Calculated properties

When Cs3RhTl2Pb2 (P4/mmm) is calculated with DFT-r2SCAN, the magnetization M is 0.00 Bohr magnetons per atom.
When orthorhombic BaTiF5 (Imma, orthorhombic) is calculated with r²SCAN+U, the magnetization M is 0.00 Bohr magnetons per atom.
We ran DFT-r2SCAN on monoclinic Li4CoRuO6 (C2, monoclinic) and found that its crystallographic density Dx is 4.65 g/cm³, its energy relative to competing phases is 3 meV per atom and its E_coh is 4.65 eV atom⁻¹.
When tetragonal La2PdPtGe4Si2 (P4mm, tetragonal) is calculated with DFT-PBEsol, the ΔEf is -0.80 eV atom⁻¹.
We ran DFT-r2SCAN on cubic Cs2LiLuF6 (Fm-3m, cubic) and found that its ΔEf is -3.57 eV atom⁻¹.
When monoclinic RbNa3Pd2C4 (P21/m, monoclinic) is calculated with r²SCAN+rVV10, the atomic volume is 19.5 Å3/atom.
When rhombohedral GeReTe (R-3m, rhombohedral) is calculated with a learned potential, which relaxed it where DFT didn't, the volume of the structure optimised with an ML potential alone is 21.05 Å3/atom, the formation energy (MLIP relaxation, no DFT) is 0.171 eV atom⁻¹ and the MLIP hull distance at the MLIP-optimized geometry is 246 meV per atom.
When monoclinic RbCrCl3 (C2/c, monoclinic) is calculated with DFT-PBE, the atomic volume is 28.4 Å3/atom.
We ran r²SCAN+rVV10 on orthorhombic Cs2PbO3 (Cmcm, orthorhombic) and found that its compression modulus is 46 GPa.
When tetragonal Li6RhBr8 (I4/mmm, tetragonal) is calculated with DFT-r2SCAN (remark: the magnetic order is undecided), the largest atomic magnetic moment is 0.76 Bohr magnetons, the magnetic polarization J is 0.04 T and the energy gain of the FM state over the most stable alternative spin configuration is 0.0 meV per magnetic atom.
When SrMg2Rh3 (P6/mmm) is calculated with DFT-r2SCAN, the atomic volume is 18.8 Å3/atom.
We ran DFT-r2SCAN on TaNbReB (Amm2) and found that its ΔEf is -0.63 eV atom⁻¹.